Simulation summary

| Crystal | Symmetry | System | Method | Distance from the O atom to its nearest neighbour, Al (charge +1) [Å] | Displacement of the O atom from the lattice site (charge +1) [Å] | Distance from the O atom to its nearest neighbour, Al (charge 0) [Å] | Displacement of the O atom from the lattice site (charge 0) [Å] | Distance from the O atom to its nearest neighbour, Al (charge -1) [Å] | Displacement of the O atom from the lattice site (charge -1) [Å] |
|---|---|---|---|---|---|---|---|---|---|
| Al₈SbAs₇ | F-43m, no. 216 | antimony-site oxygen (O_Sb), alloy with ordered site occupancies | HSE06 | 1.93 | 0.56 | 1.91 | 0.68 | 1.84 | 0.85 |